Calculated properties

We ran band alignment in G0W0 (on r2SCAN's bands) on a (01-12) slab of TlGa$_3$(BO$_3$)$_4$ (space group R-3c, rhombohedral) (remark: from the mean of two faces 0.3 eV apart) and found that its quasiparticle ionisation energy (IE) from G_0W_0 is 9.56 eV and its G0W0 electron affinity of the most stable surface is 4.15 eV.
When a (11-20) slab of ordered Cs$_{0.5}$Rb$_{0.5}$Se (space group P-62m, hexagonal) is calculated with band alignment in G0W0 (on r2SCAN's bands) (remark: about 0.9 eV more on a face of like energy), the quasiparticle ionisation energy (IE) from G_0W_0 is 4.33 eV and the G0W0 electron affinity of the most stable surface is 1.03 eV.
When a (0001) slab of ordered PbMg$_{0.5}$Cd$_{0.5}$TeO$_6$ (space group P-3, trigonal) is calculated with band alignment in G0W0 (on r2SCAN's bands), the quasiparticle ionisation energy (IE) from G_0W_0 is 9.10 eV and the G0W0 electron affinity of the most stable surface is 6.17 eV.
When a (10-1) slab of La$_2$MgSiN$_4$ (space group P2$_1$/m, monoclinic) is calculated with band alignment in G0W0 (on r2SCAN's bands), the quasiparticle ionisation energy (IE) from G_0W_0 is 3.67 eV and the electron affinity χ at the G_0W_0 level is 1.55 eV.
When the (0001) surface of Cs2Ba2SrO4 (space group R-3m) is calculated with band alignment in G0W0 (on r2SCAN's bands), the quasiparticle ionisation energy (IE) from G_0W_0 is 2.76 eV and the G0W0 electron affinity of the most stable surface is -0.39 eV.
When the (010) surface of Ga3AlO6 (space group Pna21) is calculated with band alignment in G0W0 (on r2SCAN's bands), the quasiparticle ionisation energy (IE) from G_0W_0 is 9.65 eV and the G0W0 electron affinity of the most stable surface is 3.94 eV.
We ran band alignment in G0W0 (on r2SCAN's bands) on a (11-20) slab of Li$_2$MgO$_2$ (space group P-3m1, trigonal) (atoms: as cut) and found that its quasiparticle ionisation energy (IE) from G_0W_0 is 7.46 eV and its electron affinity χ at the G_0W_0 level is -0.97 eV.
We ran band alignment in G0W0 (on r2SCAN's bands) on a (001) slab of tetragonal BiOCl (space group P4/nmm, tetragonal) and found that its quasiparticle ionisation energy (IE) from G_0W_0 is 8.73 eV and its G0W0 electron affinity of the most stable surface is 4.70 eV.